r2SCAN+rVV10 shifted to the HSE06 gap run on Pb3Li2Cl8 (space group C2/m) finished: static index of refraction (electronic only) = 1.92, optical permittivity ε_opt = 3.68, RI at 589 nm = 1.97, static electronic birefringence = 0.064, refractive-index anisotropy at 589 nm = 0.070, reciprocal dispersive power = 24
r2SCAN+U run on CrFe4LaSr4O15 (space group Cm) finished: ⟨q_Bader⟩(Sr) = 1.63 e, ⟨q_Bader⟩(La) = 2.19 e, ⟨q_Bader⟩(Fe) = 1.93 e, ⟨q_Bader⟩(Cr) = 2.14 e, ⟨q_Bader⟩(O) = -1.24 e